First-principles data

rhombohedral CuInTeS (R3m, #160), electrons in the conduction band / r2SCAN+SOC (remark: The undoped crystal's own electrons and holes change the coefficient by 10 μV/K or more up to 10²⁰ per cm³ at 300 K, up to 10²¹ at 600 K and up to 10²¹ at 900 K, and the second set's often at heavier doping and lower temperature too. Those values hang on the overlap, and on giving electrons and holes the same relaxation time. r2SCAN can close a real gap. HSE06 gives these bands no gap) / Seebeck coefficient α for a doping density of 1e+18/cm³ at 600 K -30 uV/K / Seebeck coefficient α for a doping density of 1e+19/cm³ at 600 K -30 uV/K / Seebeck coefficient α for a doping density of 1e+20/cm³ at 600 K -33 uV/K / Seebeck coefficient α for a doping density of 1e+21/cm³ at 600 K -54 uV/K
tetragonal Mg₄TeSe₂S (P4̄m2, #115) / r2SCAN+rVV10 and r2SCAN / maximum thickness-shear-mode (TSM) coupling coefficient k² 4.2 % / maximum e31,f 0.27 C m⁻² / highest piezoelectric harvester figure of merit 1.2 GPa
orthorhombic Ba₂LuInSe₅ (Cmc2₁, #36) / r2SCAN and r2SCAN+rVV10 / highest LO frequency of the IR-active modes 252 cm-1
rhombohedral sodium hexanitritorhodate(III) (R3̄m, #166), electrons in the conduction band / HSE06+SOC (remark: The electrons are so heavy that they may hop rather than move in bands, which the calculation assumes) / Seebeck coefficient α for a doping density of 1e+18/cm³ at 900 K -855 uV/K / Seebeck coefficient α for a doping density of 1e+19/cm³ at 900 K -656 uV/K / Seebeck coefficient α for a doping density of 1e+20/cm³ at 900 K -458 uV/K / Seebeck coefficient α for a doping density of 1e+21/cm³ at 900 K -258 uV/K